Simulation summary

Task: estimate the DFT-r2SCAN result for Ba<sub>2</sub>NiO<sub>6</sub>Ru in R-3m, No. 166.
Answer: Curie point temperature 129 K, mean-field transition temperature T<sub>MF</sub> 209 K, Weiss temperature θ<sub>W</sub> 200 K, magnon band width 98 meV, spin wave stiffness D 54 meV Å² and micromagnetic exchange stiffness 0.64 pJ/m

Task: estimate the DFT-r2SCAN result for Ru<sub>2</sub>TaZr in Fm-3m, No. 225.
Answer: Curie point temperature 60 K, mean-field transition temperature T<sub>MF</sub> 71 K and Weiss temperature θ<sub>W</sub> 71 K

Q: What does DFT-r2SCAN give for Fe<sub>2</sub>O<sub>9</sub>RhSr<sub>3</sub> in P4/mmm, No. 123?
A: The Curie point temperature is 403 K, the spin wave stiffness D is 100 meV Å² and the micromagnetic exchange stiffness is 2.2 pJ/m.

Q: What does DFT-r2SCAN give for Ni<sub>4</sub>PtTa in F-43m, No. 216?
A: The Curie point temperature is 53 K, the mean-field transition temperature T<sub>MF</sub> is 99 K, the Weiss temperature θ<sub>W</sub> is 99 K and the magnon band width is 329 meV.

Task: estimate the r2SCAN+U result for EuH<sub>8</sub>Mg<sub>2</sub>Os in P-3m1, No. 164.
Answer: Curie point temperature 2.8 K and spin wave stiffness D 1.3 meV Å²

Q: What does DFT-r2SCAN give for CuTe<sub>4</sub>Ti<sub>2</sub> in Fd-3m, No. 227?
A: The Curie point temperature is 179 K, the spin wave stiffness D is 1370 meV Å² and the micromagnetic exchange stiffness is 3.2 pJ/m.

Task: estimate the DFT-r2SCAN result for HgNi<sub>2</sub>O<sub>6</sub>Te in R3, No. 146.
Answer: Curie point temperature 125 K, mean-field transition temperature T<sub>MF</sub> 202 K, Weiss temperature θ<sub>W</sub> -219 K and magnon band width 55 meV

Task: estimate the DFT-r2SCAN result for Sc4RhSb in P21/m.
Answer: Curie point temperature 157 K and magnon band width 478 meV

Q: What does r2SCAN+U give for Ra2EuWO6 in Fm-3m?
A: The Curie point temperature is 6.3 K, the mean-field transition temperature T<sub>MF</sub> is 7.5 K, the Weiss temperature θ<sub>W</sub> is 7.5 K, the magnon band width is 0.67 meV, the spin wave stiffness D is 4.2 meV Å² and the micromagnetic exchange stiffness is 0.07 pJ/m.

Q: What does r2SCAN+U give for BrEuPSr in R3m, No. 160?
A: The Curie point temperature is 1.9 K, the mean-field transition temperature T<sub>MF</sub> is 3.7 K, the Weiss temperature θ<sub>W</sub> is 3.7 K, the magnon band width is 0.43 meV, the spin wave stiffness D is 0.45 meV Å² and the micromagnetic exchange stiffness is 0.01 pJ/m.

Task: estimate the DFT-r2SCAN result for CaCoMnP<sub>2</sub> in I-4m2, No. 119.
Answer: Curie point temperature 559 K, spin wave stiffness D 521 meV Å² and micromagnetic exchange stiffness 4.8 pJ/m

Task: estimate the DFT-r2SCAN result for V2Ni9As in P4/mmm.
Answer: Curie point temperature 118 K, mean-field transition temperature T<sub>MF</sub> 149 K, magnon band width 118 meV, spin wave stiffness D 495 meV Å² and micromagnetic exchange stiffness 2.8 pJ/m

Task: estimate the DFT-r2SCAN result for Sc7NCl12 in R-3.
Answer: Curie point temperature 34 K, mean-field transition temperature T<sub>MF</sub> 81 K, Weiss temperature θ<sub>W</sub> 81 K and magnon band width 224 meV

Task: estimate the DFT-r2SCAN result for AlSb<sub>2</sub>Sc<sub>5</sub> in I4/mcm, No. 140.
Answer: Curie point temperature 345 K, spin wave stiffness D 505 meV Å² and micromagnetic exchange stiffness 4.4 pJ/m

Task: estimate the DFT-r2SCAN result for NiO<sub>8</sub>Re<sub>2</sub> in C2/m, No. 12.
Answer: Curie point temperature 6.7 K, mean-field transition temperature T<sub>MF</sub> 14 K, Weiss temperature θ<sub>W</sub> 14 K and magnon band width 5.5 meV
In the lab, NiO8Re2 (phase not stated) shows a Curie temperature of 12.5 K (powder).

Task: estimate the DFT-r2SCAN result for CoGaIrY<sub>2</sub> in Imm2, No. 44.
Answer: Curie point temperature 147 K

Task: estimate the DFT-r2SCAN result for FeLa<sub>2</sub>MnO<sub>6</sub> in P-1, No. 2.
Answer: Curie point temperature 261 K, mean-field transition temperature T<sub>MF</sub> 395 K, Weiss temperature θ<sub>W</sub> 375 K, magnon band width 126 meV, spin wave stiffness D 101 meV Å² and micromagnetic exchange stiffness 2.4 pJ/m

Task: estimate the DFT-r2SCAN result for FeGaMn<sub>2</sub>O<sub>6</sub> in P1, No. 1.
Answer: Curie point temperature 272 K, mean-field transition temperature T<sub>MF</sub> 421 K, Weiss temperature θ<sub>W</sub> -339 K, magnon band width 60 meV, spin wave stiffness D 316 meV Å² and micromagnetic exchange stiffness 3.7 pJ/m

Q: What does DFT-r2SCAN give for Al<sub>3</sub>CaSc<sub>5</sub> in P6<sub>3</sub>/mcm, No. 193?
A: The Curie point temperature is 90 K.

Q: What does DFT-r2SCAN give for Cu<sub>3</sub>LaMn<sub>4</sub>O<sub>12</sub> in Im-3, No. 204?
A: The Curie point temperature is 297 K, the mean-field transition temperature T<sub>MF</sub> is 336 K, the Weiss temperature θ<sub>W</sub> is 336 K, the magnon band width is 86 meV, the spin wave stiffness D is 333 meV Å² and the micromagnetic exchange stiffness is 6.8 pJ/m.

Task: estimate the DFT-r2SCAN result for Fe3TeO8 in P2.
Answer: Curie point temperature 349 K, mean-field transition temperature T<sub>MF</sub> 527 K, spin wave stiffness D 342 meV Å² and micromagnetic exchange stiffness 4.4 pJ/m

Task: estimate the DFT-r2SCAN result for AgBr<sub>6</sub>MnNa<sub>2</sub> in P1, No. 1.
Answer: Curie point temperature 287 K, mean-field transition temperature T<sub>MF</sub> 343 K, Weiss temperature θ<sub>W</sub> 343 K, magnon band width 59 meV, spin wave stiffness D 491 meV Å² and micromagnetic exchange stiffness 2.9 pJ/m

Q: What does DFT-r2SCAN give for FeIrO<sub>6</sub>Sc in P-31c, No. 163?
A: The Curie point temperature is 344 K, the mean-field transition temperature T<sub>MF</sub> is 505 K, the Weiss temperature θ<sub>W</sub> is -500 K, the magnon band width is 95 meV, the spin wave stiffness D is 498 meV Å² and the micromagnetic exchange stiffness is 4.1 pJ/m.

Task: estimate the DFT-r2SCAN result for Fe<sub>2</sub>GaSc<sub>6</sub> in Immm, No. 71.
Answer: Curie point temperature 375 K, magnon band width 518 meV, spin wave stiffness D 649 meV Å² and micromagnetic exchange stiffness 3.0 pJ/m